Calculated properties

Formula & Space group & Case & Method & Remark & Result \\
\hline
amorphous In-Ga oxide (In:Ga = 1:1) & - & Ga atom (bonded to 4 O; 3.83 Å from the defect) at an O vacancy (charge 0; the missing O was bonded to 3 Ga; nearest metals Ga at 1.5 Å, Ga at 1.6 Å, Ga at 2.4 Å, In at 3.4 Å and Ga at 3.4 Å) & LAK on r2SCAN geometries & such values missed their lab check; a learned potential made the glass & C_Q (e²qQ/h) of ⁷¹Ga 13.6 MHz \\
InAs(110) clean surface & - & reaction GaCl3(g) → GaCl2* + Cl* (dissociative adsorption; GaCl2 goes to the As atom and Cl to the In atom) at two bonded surface atoms (bare In and bare As), 1.57 nm² cell & r2SCAN+rVV10 & not checked against measurements & adsorption energy before reaction (negative if bound) -2.31 eV; energy change on going from the separated reactants to the product -1.77 eV \\
*NH$_{2}$ → *NH + *H on the Al/Ru-terminated RuAl(110) facet & - & - & harmonic transition-state theory on r2SCAN+rVV10//rev-vdW-DF2 & the same calculation in rev-vdW-DF2 missed its lab check on barriers; the slab's lower magnetic state isn't used & log10(k$_{f}$/s⁻¹) at 200 °C 6.9; log10(k$_{f}$/s⁻¹) at 300 °C 8.0; log10(k$_{f}$/s⁻¹) at 400 °C 8.8; log10(k$_{rev}$/s⁻¹) at 300 °C, per site at unit coverages 0.7 \\
Ru & P6$_{3}$/mmc & substitutional-interstitial W-O pair (W on the Ru site), 96-site supercell, 1.90 Å apart, sharing no host neighbours, O beside 3 Ru & r²SCAN & - & excess relaxation volume of the pair over the two separated defects combined 0.2 Å^3; maximum host-atom displacement 0.23 Å; W Bader charge 1.14 e; d$_{min}$(W-Ru) 2.46 Å; displacement of W from the ideal lattice site 0.38 Å; O Bader charge -1.04 e \\
(La, W) co-doped monoclinic ZrO$_{2}$ (P21/c) with 12.5% La and 6.25% W on the cation sites & - & stress-free, one quasi-random Zr26La4W2O64 cell & r2SCAN+rVV10 & the monoclinic phase is strongly distorted & lattice angle β 96.6 °; volume per cation 36.66 Å^3 \\
tetragonal SrTiO$_{3}$(001), SrO-ended, hydroxylated and restructured, bearing OH bridged between two Sr as well as lattice OH, with 3.3 OH nm⁻² replaced by Cl & - & 1.21 nm² cell & r2SCAN+rVV10 & from a provisional projection & baseline mean ICOHP per surviving Sr–O back bond, prior to modification, surface Sr that goes on to bond 1 added Cl -0.72 eV; ⟨ICOHP⟩ of intact Sr–O backbonds, after modification, surface Sr with 1 added Cl -0.70 eV \\
(100) HfF$_{4}$ & - & ligand transfer F* + GaCl3 → Cl* + GaFCl2, which hands Cl to a top Hf atom (originally bonded to 6 F), 1.52 nm² cell & transition-state theory on ωB97M-V//r2SCAN+rVV10 & r2SCAN+rVV10 missed its lab check on barriers; a higher saddle may lie on the way; the products lie above the transition state & log10 of the unimolecular rate constant in s⁻¹ at 150 °C, adsorbed state to transition state 7.0; log10 of the unimolecular rate constant in s⁻¹ at 250 °C, adsorbed state to transition state 7.9; log10 of the unimolecular rate constant in s⁻¹ at 350 °C, adsorbed state to transition state 8.6 \\
amorphous In-Zn oxide (In:Zn = 1:2) & - & O atom (bonded to 1 In and 3 Zn; 3.62 Å from the defect) at an O vacancy holding one H (charge -1; as H on metal; the missing O was bonded to 4 Zn; nearest metals Zn at 1.6 Å, Zn at 1.6 Å, Zn at 1.8 Å, Zn at 2.1 Å and Zn at 3.3 Å) & HSE06 on r2SCAN geometries & such values missed their lab check; a learned potential made the glass; it may ionize in a larger cell; metals trap two of the electrons, and in HSE06 such forms are almost never as stable as charge +1 & C_Q(¹⁷O) 3.15 MHz \\
CaTiO$_{3}$ in the perovskite structure with 6 Nd and 6 Al substituting for Ca and Ti, respectively, per 8 f.u. & - & one quasi-random cell, stress-free, space group Pm, pseudocubic axes a ≤ b ≤ c & LDA & the same calculation in PBEsol on the r2SCAN+rVV10 structure missed its lab check & electronic contribution to the permittivity along a 4.84; b-axis optical permittivity 4.87; ε$_{∞}$ along c 4.82 \\
single-silanol-terminated (101) surface of α-cristobalite SiO$_{2}$ with a hydroxyl density of 4.9 nm⁻² & - & etch step (*O)SnF3 + HF(g) → *OH + SnF4(g) (HF breaking the last Sn-O back bond; once the site has reacted with 2 HF; Sn in place of the reacting Si atom; the site also has a dative bond to *OH), 1.63 nm² cell & transition-state theory on RPBE//r2SCAN+rVV10 & r2SCAN+rVV10 missed its lab check on barriers; this method's largest rise lies between other states & common logarithm of the rate in s⁻¹ per empty site for crossing the barrier from the gas at 1 Torr and 25 °C -5.4; common logarithm of the rate in s⁻¹ per empty site for crossing the barrier from the gas at 1 Torr and 250 °C -2.1; common logarithm of the rate in s⁻¹ per empty site for crossing the barrier from the gas at 1 Torr and 600 °C -0.3; common logarithm of the rate coefficient in s⁻¹ for crossing the barrier from the adsorbed state at 25 °C -0.9; common logarithm of the rate coefficient in s⁻¹ for crossing the barrier from the adsorbed state at 250 °C 4.8; common logarithm of the rate coefficient in s⁻¹ for crossing the barrier from the adsorbed state at 600 °C 7.9 \\
β-ZrF$_{4}$ ($\bar{1}$11) surface & - & ligand transfer F* + SiCl3(CH3) → Cl* + SiFCl2(CH3), which hands Cl to a top Zr atom (originally bonded to 6 F), 1.80 nm² cell & transition-state theory on ωB97M-V//r2SCAN+rVV10 & r2SCAN+rVV10 missed its lab check on barriers & log10 of the pseudo-first-order rate constant in s⁻¹ per free site, from the gas at 1 Torr and 150 °C -5.4; log10 of the pseudo-first-order rate constant in s⁻¹ per free site, from the gas at 1 Torr and 250 °C -4.4; log10 of the pseudo-first-order rate constant in s⁻¹ per free site, from the gas at 1 Torr and 350 °C -3.6; log10 of the unimolecular rate constant in s⁻¹ at 150 °C, adsorbed state to transition state -0.6; log10 of the unimolecular rate constant in s⁻¹ at 250 °C, adsorbed state to transition state 1.7; log10 of the unimolecular rate constant in s⁻¹ at 350 °C, adsorbed state to transition state 3.3 \\
ordered Hf$_{0.5}$Zr$_{0.5}$O$_{2}$ & Pc & tantalum-aluminum pair (Ta$_{Hf}$–Al$_{Zr}$), polar orthorhombic phase, Hf and Zr in alternate (001) planes, charge -1, spin 1/2, about C1 symmetry, nucleus: Zr with 7 O at 2.05 to 2.31 Å, 3.43 Å from the atom with the most spin & r2SCAN on HSE06 geometries & not checked against measurements & C$_{Q}$(⁹¹Zr) 19.4 MHz \\
the reaction Ti(C6H6)2(g) + 6 Al(CH3)2Cl(g) + 9/2 H2(g) → Al3Ti(s) + 3 Al(CH3)Cl2(g) + 2 C6H6(g) + 9 CH4(g) & - & - & ωB97M-V with measured sublimation enthalpies and rev-vdW-DF2's formation energy of the solid & this method missed its lab check & ΔH$_{r}$ at 298 K -6.81 eV \\
amorphous In-Ga oxide (In:Ga = 1:2) & - & Ga atom (bonded to 4 O; 3.57 Å from the defect) at interstitial H (charge -1; as H on metal; nearest metals Ga at 1.5 Å, Ga at 2.5 Å, Ga at 3.0 Å, Ga at 3.1 Å and Ga at 3.3 Å) & HSE06 on r2SCAN geometries & such values missed their lab check; a learned potential made the glass; usually not the lowest form at this charge & C_Q (e²qQ/h) of ⁷¹Ga -16.2 MHz \\
the reaction CH2C(CH)N* → CH2CCH* + N* on Al/Cu-terminated θ-CuAl2(101) & - & - & harmonic transition-state theory on rev-vdW-DF2 & this method missed its lab check on barriers; the surface itself rearranges & log10(k$_{f}$/s⁻¹) at 200 °C 3.7; log10(k$_{f}$/s⁻¹) at 300 °C 5.5; log10(k$_{f}$/s⁻¹) at 400 °C 6.8; log10(k$_{rev}$/s⁻¹) at 300 °C, per site at unit coverages 4.5 \\
wet chemical oxidation of the Si-Si bond of Si(OH)$_{3}$-SiH$_{2}$OH (Si cluster model) with aqueous H$_{2}$O$_{2}$ & - & 3 further explicit waters, etchant at 1 mol/L, an alternative to the lowest path found, multistep oxidation & ωB97M-V/SMD//B3LYP-D4 & this method missed its lab check & effective activation Gibbs energy at 25 °C (maximum rise above the lowest preceding minimum, reactants included) 97.0 kJ mol⁻¹ \\